We ran LDA on triclinic C₁₂H₁₀Br₂CdN₂O₄ (P-1) and found that its hole mass (harmonic mean over directions) is 1.183 m_e. We ran r2SCAN on cubic AgBC₄N₄ (P-43m) (ε_biax = +0.8% in the (001) plane) and found that its volume is 19 Å³/atom. We ran HISS on monoclinic Bi₃La₄Te (P2/c) and found that its density of states within about 0.4 eV of the Fermi level is 0.263 states/eV per atom. We ran PBEsol on alpha-AgGaO₂ (remark: doubtful) and found that its hole mass (harmonic mean over directions) is 0.650 m_e.